[r2SCAN meta-GGA] Ca3SiO5 (P63mc), at 300 K: median mean free path of heat-carrying phonons = 17 nm, median group velocity of heat-carrying phonons = 3.7 km s⁻¹, median phonon scattering time for heat-carrying modes = 4.2 ps
[r2SCAN meta-GGA] Na6Be8O11 (#2): 1D u_rms(Na) at 298 K = 0.137 Å, 1D u_rms(Be) at 298 K = 0.090 Å, 1D u_rms(O) at 298 K = 0.100 Å